{"compound": "C", "space_group": "Fd-3m", "system": "Sc on C's site, charge 0, spin 1/2, about Cs symmetry, nucleus: C with 4 C at 1.46 to 1.56 Å, 1.46 Å from the atom with the most spin, mean of 2 alike", "method": "DFT-HSE06", "principal ¹³C hyperfine coupling constant of smallest magnitude [MHz]": -5.84, "principal ¹³C hyperfine coupling constant of intermediate magnitude [MHz]": -8.12, "A(¹³C) principal value (largest in magnitude) [MHz]": -9.34, "core contribution to A_iso(¹³C) [MHz]": 0.91}
{"compound": "ordered Hf0.5Zr0.5O2", "space_group": "Pc, no. 7", "system": "carbon atom occupying an oxygen lattice site neighboring a tantalum atom occupying a hafnium lattice site, polar orthorhombic phase, Hf and Zr in alternate (001) planes, charge 0, spin 1/2, on the O site with 2 Hf and 1 Zr at a mean 2.11 Å, about C1 symmetry, nucleus: C with 1 Ta at 1.97 Å, 1 Hf at 2.23 Å and 1 Zr at 2.26 Å, part of the defect and with the most spin", "method": "DFT-HSE06", "remark": "this charge is never the stable one", "principal ¹³C hyperfine coupling constant of smallest magnitude [MHz]": -20.2, "principal ¹³C hyperfine coupling constant of intermediate magnitude [MHz]": -20.8, "A(¹³C) principal value (largest in magnitude) [MHz]": 140, "core contribution to A_iso(¹³C) [MHz]": -63.0}
{"compound": "4H-carborundum", "system": "vanadium atom occupying a silicon lattice site neighboring a vacancy on the silicon sublattice, 4H polytype, charge -2, spin 1/2, on the hexagonal site of Si and the quasi-cubic site of Si, about C1 symmetry, nucleus: C with 4 Si at 1.88 to 1.91 Å, 2.93 Å from the atom with the most spin", "method": "DFT-HSE06", "remark": "the ground state is unsure", "principal ¹³C hyperfine coupling constant of smallest magnitude [MHz]": 7.75, "principal ¹³C hyperfine coupling constant of intermediate magnitude [MHz]": 7.86, "A(¹³C) principal value (largest in magnitude) [MHz]": 24.9, "core contribution to A_iso(¹³C) [MHz]": -6.06}
{"compound": "monoclinic hafnium(IV) oxide", "system": "carbon atom occupying an oxygen lattice site neighboring a strontium atom occupying a hafnium lattice site, charge -1, spin 1/2, on the O site with 3 Hf at a mean 2.08 Å, about C1 symmetry, nucleus: C with 1 O at 1.47 Å and 2 Hf at 2.15 to 2.25 Å, part of the defect and with the most spin", "method": "DFT-HSE06", "principal ¹³C hyperfine coupling constant of smallest magnitude [MHz]": 9.00, "principal ¹³C hyperfine coupling constant of intermediate magnitude [MHz]": 15.1, "A(¹³C) principal value (largest in magnitude) [MHz]": 205, "core contribution to A_iso(¹³C) [MHz]": -72.8}